Q: What does LDA (VWN) give for the (010) surface of TiRh in Cmcm (9.3 Å film) (remark: doubtful: it includes the strain energy of another functional's geometry)?
A: The surface energy is 2.0 J/m2.

Task: estimate the BLYP result for Hf₂Ga₂Al (100) in Fdd2 (slab thickness = 11.6 Å) (remark: doubtful: it includes the strain energy of another functional's geometry).
Answer: surface energy 1.1 J/m2

Task: estimate the DFT-r2SCAN result for SnHg₃S₄ (100) in I-42m (slab thickness = 6.0 Å).
Answer: surface energy 0.2 J/m2

Q: What does DFT-r2SCAN give for the (11-20) surface of CsAgTeCl6 in P312 (6.9 Å film) (remark: doubtful: it includes the strain energy of another functional's geometry)?
A: The surface energy is 0.1 J/m2.

Q: What does DFT-PBEsol give for Hf₂Sn (001) in I4/mmm (slab thickness = 14.4 Å)?
A: The surface energy is 2.7 J/m2.

Q: What does HISS give for the (100) surface of Ti2PtNi2 in P4/mbm (6.7 Å film) (remark: doubtful: it includes the strain energy of another functional's geometry)?
A: The surface energy is 2.5 J/m2.

Task: estimate the DFT-PBEsol result for Mo₄Cr₃ (100) in I4/mmm (slab thickness = 7.5 Å).
Answer: surface energy 3.4 J/m2

Task: estimate the DFT-HSE06 result for the (100) surface of Ag2HgSiSe4 in I-42m (14.6 Å film).
Answer: surface energy 0.4 J/m2